Computed values

| formula | method | result |
|---|---|---|
| Ge in the Si(001) surface at a strain of −4% and Te chemical potential Δμ = −0.35 eV | r2SCAN | surface energy 0.614 J/m²; distance to a phase boundary 0.72 eV; segregation energy -0.0114 eV |
| Si in the Ge(001) surface at a strain of −3% and Sb chemical potential Δμ = −0.12 eV | LDA | surface energy 0.513 J/m²; clearing potential -0.640 eV; mean surface stress 0.00274 N/m; distance to a phase boundary 0.52 eV; segregation energy 0.0532 eV |